First-principles data

compound  system  theory  remark  S_n(E = 174 eV) [eV Å²]  S_n(E = 523 eV) [eV Å²]  S_n(E = 1744 eV) [eV Å²]  S_n(E = 5231 eV) [eV Å²]
copper–rubidium neutral-atom pair in isolation  lowest-lying state found, classical elastic scattering, repulsive part of the interaction, Rb initially at rest, vs. Cu lab kinetic energy  scalar-relativistic r2SCAN  not checked against measurements  326  613  1160  1800